Computed values

hydroxylated monoclinic ZrO2(-111), with 4.5 bridging OH per nm², recoil ejection of OH from the surface, entire OH fragment knocked perpendicularly away from the surface, initially held by 2 O–Zr bonds with its O atom 0.39 Å lower than the highest atom, lateral cell area 1.33 nm², 0 K by r2SCAN -> mean length of its O-Zr bonds to the surface (before the kick) 2.27 Å, O-H bond length within the group (before the kick) 0.97 Å, total Bader charge of the group (before the kick) -0.70 e, Bader charge of the kicked O (before the kick) -1.30 e, mean Bader charge of the Zr bonded to it (before the kick) 2.67 e